Computed values

vdW-DF3-opt2 gives ZnTc2O8 in P-3 a density of 3.76 g/cc and a formation energy ΔE_cp relative to the most competing phases of -82 meV atom⁻¹.
vdW-DF3-opt2 predicts that La4ON2 in R-3m has a density of 6.86 g/cc, a formation energy ΔE_cp relative to the most competing phases of 26 meV atom⁻¹ and a Fermi-level density of states of 0.71 per eV per atom.
r2SCAN predicts that TmCuAsO in No. 129 has a density of 8.50 g/cc, a formation energy ΔE_cp relative to the most competing phases of 30 meV atom⁻¹ and a Fermi-level density of states of 0.35 per eV per atom.
r2SCAN+rVV10 gives HfNiGe in No. 216 a density of 10.54 g/cc, a formation energy ΔE_cp relative to the most competing phases of -88 meV atom⁻¹ and a cohesive energy (E_coh) of 6.03 eV/atom.
r2SCAN predicts that Be2Ge5N8 in No. 11 has a density of 5.21 g/cc, a formation energy ΔE_cp relative to the most competing phases of 66 meV atom⁻¹ and a cohesive energy (E_coh) of 4.77 eV/atom.
r2SCAN+rVV10 predicts that InSnS2 in No. 123 has a density of 5.33 g/cc, a formation energy ΔE_cp relative to the most competing phases of 141 meV atom⁻¹, a cohesive energy (E_coh) of 3.55 eV/atom and a Fermi-level density of states of 0.29 per eV per atom.
r2SCAN+rVV10 predicts that In5SnO8 in F-43m has a density of 6.76 g/cc, a formation energy ΔE_cp relative to the most competing phases of 157 meV atom⁻¹, a cohesive energy (E_coh) of 4.47 eV/atom and a Fermi-level density of states of 0.14 per eV per atom.
r2SCAN gives LaSiP3 in Pna21 a density of 3.90 g/cc, a formation energy ΔE_cp relative to the most competing phases of -22 meV atom⁻¹ and a cohesive energy (E_coh) of 4.62 eV/atom.
r2SCAN+rVV10 gives InGaSe3S2 in No. 9 a density of 4.59 g/cc, a formation energy ΔE_cp relative to the most competing phases of 63 meV atom⁻¹ and a cohesive energy (E_coh) of 3.32 eV/atom.
Experiment gives GeSe (Pnma) a cohesive energy of 642 kJ/mol (heats of formation). Experiment gives GeSe (orthorhombic, Pnma) a density of 5.6 g/cm³ (298 K). r2SCAN+rVV10 predicts that rock salt GeSe has a density of 5.76 g/cc, a cohesive energy (E_coh) of 3.54 eV/atom and a Fermi-level density of states of 0.003 per eV per atom.
r2SCAN gives BaRuIrB2 in I-4m2 a density of 8.34 g/cc, a formation energy ΔE_cp relative to the most competing phases of -25 meV atom⁻¹, a cohesive energy (E_coh) of 6.08 eV/atom and a Fermi-level density of states of 0.52 per eV per atom.
When VO (Fm-3m) is measured, the density is 5.76 g/cm³ (288 to 298 K) and the cohesive energy is 1195 kJ/mol (heats of formation). r2SCAN gives VO in No. 194 a density of 5.74 g/cc, a formation energy ΔE_cp relative to the most competing phases of 46 meV atom⁻¹ and a cohesive energy (E_coh) of 5.97 eV/atom.